We ran r2SCAN+D3(BJ) on Ti2ZrHfS8 (P3m1, #156) (-3% uniaxial strain along [11-20], other dimensions held) and found that its lowest Γ-point phonon frequency excluding acoustic modes (imaginary reported as negative) is 21.67 cm^-1.